Calculated properties

chlorine-passivated Si0.5Ge0.5(100)-2×1 surface with a single Cl bonded to every dimer atom, etch step (*Ge)GeCl3 + HCl(g) → *GeH + GeCl4(g) (HCl breaking the last Ge-Ge back bond; once the site has reacted with 2 Cl2), starting coordination of the Ge site: 3 Cl at 2.17, 2.17, 2.18 Å + 1 Ge at 2.57 Å, scissile bond 2.57 Å, A_cell = 1.22 nm² by transition-state theory on rev-vdW-DF2//r2SCAN+rVV10 (remark: r2SCAN+rVV10 missed its lab check on barriers; includes the strain of a crowded layer; one random arrangement of the alloy) -> log10 of the rate of crossing the barrier in s⁻¹ (from the gas at 1 Torr, per free site, 25 °C) -2.8, log10 of the rate of crossing the barrier in s⁻¹ (from the gas at 1 Torr, per free site, 250 °C) 0.1, log10 of the rate of crossing the barrier in s⁻¹ (from the gas at 1 Torr, per free site, 600 °C) 1.9, log10 of the rate constant of crossing the barrier in s⁻¹ (from the adsorbed state, 25 °C) 2.8, log10 of the rate constant of crossing the barrier in s⁻¹ (from the adsorbed state, 250 °C) 6.9